Calculated properties

InGaZnO4 quenched into the amorphous state at 3 K ps⁻¹, Ga atom (bonded to 4 O; 2.03 Å from the defect) at an O vacancy holding one H (charge +1; as H on metal; the missing O was bonded to 1 In and 2 Ga; nearest metals Ga at 1.5 Å, Ga at 2.0 Å, In at 2.5 Å, In at 3.2 Å and Ga at 3.6 Å) by LAK on r²SCAN geometries (remark: such values missed their lab check; a learned potential made the glass; includes a lasting rearrangement of the glass) → ⁷¹Ga C_Q 18.0 MHz